Simulation summary

At the r2SCAN with HSE06's shift level, amorphous Hf60Ta24Nb16 oxide (remark: a learned potential made the glass) shows a calculated Tauc-plot optical bandgap of 4.48 eV and an index of refraction (n) for 633 nm light of 2.121.